When a Rh substitutional on Nb (RhNb) (8-fold site) in hexagonal Nb$_{5}$Si$_{3}$ (P6$_{3}$/mcm) (1 in 20) is calculated with hybrid DFT (HSE06), the mean density of states in a window of roughly ±0.4 eV centred on E$_{F}$ is 0.527 states/eV per atom. When Al substituting for Sb in SnSb3 (R-3m) (1 in 24) is calculated with vdW-DF-C09, the mean density of states in a window of roughly ±0.4 eV centred on E$_{F}$ is 0.384 states/eV per atom. When tetragonal RuPtCuAl$_{6}$ (P4mm) is calculated with PBEsol+DMFT, the largest lasting magnetic moment of any d shell in the paramagnetic regime is 0.078 Bohr magnetons, the largest instantaneous d-shell moment m$_{inst}$ is 1.350 Bohr magnetons and the quasiparticle mass renormalization is 1.026. When the (11$\bar{2}$0) facet of hexagonal ordered Ta$_{1.5}$Nb$_{0.5}$CN (P$\bar{6}$m2) (6.0 Å film) is calculated with HSE03, the mean density of states in a window of roughly ±0.2 eV centred on E$_{F}$ is 0.492 states/eV per atom. When a slab cut parallel to the (100) plane of CrP (about 9 Å thick, with V for the outermost Cr) is calculated with DFT-PBEsol, the electron work function is 4.47 eV. We ran DFT (r2SCAN) on neutral Cu on the Ti site (CuTi) (next to 8 Ru) in tetragonal Ti$_{3}$Ru$_{2}$Cu (P4/mmm) (24-atom cell, from the pure elements) and found that its formation enthalpy is 2.01 eV. When Sn3Ge2S2Se8 (Cm) is calculated with HSE06+D3, the cell parameter a is 14.21 Å, the b lattice parameter is 3.689 Å, the c is 14.16 Å, the crystal density is 5.357 g cm⁻³, the mean NN distance is 2.558 Å and the cell angle beta (conventional cell) is 91.27 °. In experiments on ZnSe (F-43m), the surface energy is 0.6 J/m² ((110) face, fracture energy, fracture experiments). When the (100) facet of orthorhombic ZnSe (Pmmn) (4.0 Å film) is calculated with DFT-PBEsol, the specific surface energy is 0.29 J/m2. When a neutral vanadium vacancy defect ($\mathrm{Va_{V}}$) in orthorhombic Na$_{2}$NiVF$_{7}$ (Imma) (44-atom cell) is calculated with DFT (r2SCAN) (remark: not the ground state), the theoretical highest occupied to lowest unoccupied eigenvalue gap is 0.181 eV. When CuInS2 (chalcopyrite, I-42d) is measured, the electron affinity is 4.04 eV. We ran HISS on the (010) facet of orthorhombic CuInS$_{2}$ (Pna2$_{1}$) (15.5 Å film) and found that its CBM depth below vacuum is 4.11 eV. When the (11$\bar{2}$0) facet of NiAs-type NbS (9.8 Å film) is calculated with hybrid DFT (HSE06), the theoretical electronic band gap is 0.00 eV. We ran DFT (r2SCAN) on HfPd5In4 (P4/mmm) and found that its mean density of states in a window of roughly ±0.2 eV centred on E$_{F}$ is 0.331 states/eV per atom. We ran DD-r2SCANH on Cl substituting for O in Li6UO6 (R-3m) (1 in 24) (remark: doubtful) and found that its theoretical largest energy gap near the Fermi level is 4.290 eV. We ran DFT-PBEsol on a slab cut parallel to the (100) plane of V$_{6}$Mo (about 9 Å thick ({332} on the underlying cubic axes), with Ti for the outermost V) and found that its electron work function is 3.50 eV. When a Zr substitutional on Ca (ZrCa) in cubic Ca$_{6}$Ag$_{16}$N (Im$\bar{3}$m) (1 in 12) is calculated with DFT-PBEsol, the substitution energy is 0.82 eV. We ran MACE-MPA-0 (machine-learned potential) on Ru2CoNi (R-3m) (remark: without LO-TO splitting) and found that its top zone-centre optical mode is 199 1/cm. When a neutral Sb vacancy defect (VSb) in chalcopyrite ZnGeSb$_{2}$ (I$\bar{4}$2d) (32-atom cell, from the pure elements) is calculated with PET-MAD-S 1.6 (machine-learned potential), the formation enthalpy is 1.94 eV. We ran DFT-PBEsol on a neutral Cu vacancy (next to 3 Al and 9 Cu) in Ag3Cu2Al3 (P3m1) (32-atom cell, from the pure elements) and found that its formation enthalpy is 0.89 eV. We ran hybrid DFT (HSE06) on the (101) facet of tetragonal Au$_{2}$In (I4/mcm) (9.1 Å film) and found that its electron work function is 4.52 eV. We ran r2SCAN+D3(BJ) on monoclinic ordered Al$_{0.75}$Ga$_{0.25}$SnTe (Pm) and found that its ΔE$_{f}$ is -0.24 eV/atom. When tetragonal Cd$_{4}$SnS$_{5}$ (I4/mmm) is calculated with MACE-MPA-0 (machine-learned potential), the lowest q = 0 optical phonon frequency ν$_{opt}$ (minus sign if imaginary) is 37.95 1/cm. When neutral Pt on the Sc site ($\mathrm{Pt_{Sc}}$) in tetragonal Sc$_{2}$VPt$_{9}$ (P4/mmm) (24-atom cell) is calculated with PBEsol+DMFT, the largest lasting magnetic moment of any d shell in the paramagnetic regime is 0.861 Bohr magnetons and the largest instantaneous d-shell moment m$_{inst}$ is 2.046 Bohr magnetons. We ran hybrid DFT (HSE06) on a neutral O vacancy (next to 3 Sc and 1 Zn) in Sc4CdZnO8 (F-43m) (28-atom cell) and found that its theoretical largest energy gap near the Fermi level is 2.907 eV and its theoretical highest occupied to lowest unoccupied eigenvalue gap is 2.907 eV. We ran r2SCAN+D3(BJ) on a neutral S vacancy defect (VS) (next to 3 Ti) in monoclinic ordered Hf$_{0.5}$Ti$_{0.5}$S$_{2}$ (P2$_{1}$/m) (36-atom cell, from the pure elements) and found that its formation enthalpy is 2.25 eV. We ran PBEsol+SOC on the (100) facet of tetragonal Nb$_{2}$Fe (I4/mcm) (6.0 Å film) and found that its mean density of states in a window of roughly ±0.2 eV centred on E$_{F}$ is 1.290 states/eV per atom, its largest atomic spin magnetic moment is 2.051 Bohr magnetons and its maximum absolute site-resolved orbital moment m$_{orb}$ is 0.067 Bohr magnetons. We ran DFT-PBEsol on monoclinic MgAg$_{3}$ZnGa (P2$_{1}$/m) and found that its theoretical electronic band gap is 0.00 eV. We ran DFT (r2SCAN) on tetragonal Fe$_{6}$GaSi (P4/mmm) and found that its mean density of states in a window of roughly ±0.4 eV centred on E$_{F}$ is 0.715 states/eV per atom, its electron spin polarization in an energy window around E$_{F}$ is -42.90 % and its largest atomic spin magnetic moment is 2.595 Bohr magnetons. We ran sX-LDA on tetragonal AgZnPO$_{4}$ (I$\bar{4}$) and found that its theoretical electronic band gap is 3.97 eV. We ran DFT (r2SCAN) on the (100) facet of tetragonal Fr$_{5}$AuBr$_{4}$ (I4/mmm) (10.3 Å film) and found that its VBM depth below vacuum is 4.50 eV. We ran DFT-PBEsol on tetragonal Nb$_{5}$IrRh$_{4}$ (P4/mmm) (remark: without LO-TO splitting) and found that its top zone-centre optical mode is 226 1/cm. When Z phase (TaCrN) is calculated with DFT (r2SCAN), the cell parameter a is 2.997 Å, the c is 7.382 Å, the crystal density is 12.37 g cm⁻³, the mean NN distance is 2.107 Å and the smallest interatomic separation is 2.085 Å. When orthorhombic FePtCu (Imm2) is calculated with DFT (r2SCAN), the magnetization M is 1.16 μ_B/atom.